[PBE0-D3(BJ)//ωB97X-D3(BJ)] homogeneous gas-phase addition reaction Ta((CH3)3CN)(N(CH3)2)3 + SiH2Cl2 → Ta(SiH2ClNC(CH3)3)(N(CH3)2)3Cl (remark: not checked against measurements): TS enthalpy at 298 K relative to separated reactants (singlet pathway, step 1 of 2) = -6.3 kJ/mol
[CCSD(T)//ωB97X-D3(BJ)] bimolecular gas-phase exchange RhCl3 + GeH4 → RhHCl2 + GeH3Cl (remark: not checked against measurements; a ground state's spin is unsure; a lower saddle may exist; its basis overbinds saddles with such heavy atoms, so the barrier is probably too low): TS enthalpy at 298 K relative to separated reactants (singlet pathway, step 1 of 2) = -49.6 kJ/mol
[r2SCAN-D4//ωB97X-D3(BJ)] gas-phase protolysis Ti(CH3)2Cp2 + HI → Ti(CH3)2CpI + CpH (remark: the same calculation in ωB97M-V missed its lab check on activation energies): TS enthalpy at 298 K relative to separated reactants (singlet pathway, step 1 of 2) = 71.5 kJ/mol
[PW6B95-D3(BJ)//ωB97X-D3(BJ)] gas-phase protolysis MoCp2Cl2 + N2H4 → Mo(NH2NH)Cp2Cl + HCl (remark: the same calculation in ωB97M-V missed its lab check on activation energies): TS enthalpy at 298 K relative to separated reactants (singlet pathway, step 1 of 2) = 87.7 kJ/mol
[PBE0-D3(BJ)//ωB97X-D3(BJ)] gas-phase oxidative addition Ru(CH3)Cp(CO) + CH4 → RuH(CH3)2Cp(CO) (remark: the same calculation in ωB97M-V missed its lab check on activation energies; one step's saddle wasn't found in DFT): TS enthalpy at 298 K relative to separated reactants (singlet pathway, step 2 of 2) = 5.1 kJ/mol
[PW6B95-D3(BJ)//ωB97X-D3(BJ)] gas-phase ligand exchange Ni(CH2CHCH2)Cp + SiF4 → NiCpF + SiF3CH2CHCH2 (remark: not checked against measurements; spin-contaminated): TS enthalpy at 298 K relative to separated reactants (singlet pathway, step 1 of 2) = 112.8 kJ/mol
[PW6B95-D3(BJ)//ωB97X-D3(BJ)] gas-phase ligand transfer SiH2(OCH3)2 + SiH4 → SiH3OCH3 + SiH3OCH3 (remark: not checked against measurements; part of the path wasn't followed, so the barrier may be higher): H(TS) − ΣH(isolated reactants) at 298 K for the singlet path = 94.0 kJ/mol
[r2SCAN-D4//ωB97X-D3(BJ)] gas-phase ligand exchange Ir(CH2CHCHCH2)Cp + AlCl3 → Ir(CH2CHCHCH2)Cl + AlCpCl2 (remark: not checked against measurements): TS enthalpy at 298 K relative to separated reactants (singlet pathway, step 1 of 2) = 6.9 kJ/mol
[PW6B95-D3(BJ)//ωB97X-D3(BJ)] silylation channel of the gas-phase Pt(CH3)2(CO)2 + Si2H6 reaction leading to Pt(SiH3)(CH3)(CO)2 + SiH3CH3 (remark: not checked against measurements; a far lower saddle may exist): TS enthalpy at 298 K relative to separated reactants (singlet pathway, step 1 of 2) = 81.9 kJ/mol
[ωB97M-V//ωB97X-D3(BJ)] gas-phase oxidative-addition pathway from IrCl3 + CH4 to IrH(CH3)Cl3 (remark: this method missed its lab check on activation energies; part of the path wasn't followed, so the barrier may be higher; strong spin-orbit coupling is left out): H(TS) − H(reactants) at 298 K, triplet path, reactants at infinite separation = 32.6 kJ/mol
[PW6B95-D3(BJ)//ωB97X-D3(BJ)] gas-phase reaction Hf(CH3)2Cp2 + SiCl(OSiH3)3 → Hf(CH3)2CpCl + Si(OSiH3)3(cyclo[CHCHCHCHCH]), second reactant: a molecular model of a chloride; surface modeled: silica (remark: not checked against measurements): TS enthalpy at 298 K relative to separated reactants (singlet pathway, step 2 of 2) = 130.6 kJ/mol
[CCSD(T)//ωB97X-D3(BJ)] bimolecular gas-phase exchange MoO2Cl2 + BBr3 → MoO2BrCl + BBr2Cl (remark: not checked against measurements; its basis overbinds saddles with such heavy atoms, so the barrier is probably too low): TS enthalpy at 298 K relative to separated reactants (singlet pathway, step 2 of 2) = 14.0 kJ/mol